Simulation summary

We ran DFT-PBEsol on a neutral K antisite on the Na site (KNa) (site 1 of 2) in ordered K0.2Na0.8I (space group #71) (30-atom cell) and found that its computed maximum gap around the Fermi energy is 3.576 eV and its computed E_LUMO − E_HOMO is 3.576 eV.
We ran DFT-r2SCAN on Ba2NiH4 (space group #139) and found that its V/N is 17 Å3/atom.
We ran DFT-HSE06 on Mn substituting for Co (MnCo) in CoSnF6 (space group #148) (1 in 4) (remark: doubtful: it includes the strain energy of another functional's geometry) and found that its substitution energy E_sub is -1.1 eV.
When Si substituting for Ge in K4Au7Ge2 (space group R-3m) (1 in 4) is calculated with N12 (remark: doubtful: it includes the strain energy of another functional's geometry), the substitution energy E_sub is -0.1 eV.
We ran BEEF-vdW on the (110) surface of AuSn5P4 (space group I4/mmm) (11.1 Å film) and found that its E_vac − EF is 4.7 eV.
When SrMg2Ag9 (space group #12) is calculated with DFT (LDA), the N(E) within ~0.4 eV of EF is 0.328 states/eV per atom.
We ran DFT-r2SCAN on Al substituting for Cd (AlCd) (site 4 of 5) in ordered Cd0.875Hg0.125S0.875Se0.125 (space group #8) (1 in 14) and found that its substitution energy E_sub is -0.1 eV.
When the (010) surface of Ta4Pd (space group #69) (6.7 Å film) is calculated with r2SCAN+SOC (remark: doubtful: it includes the strain energy of another functional's geometry), the surface energy per unit area is 2.5 J/m^2.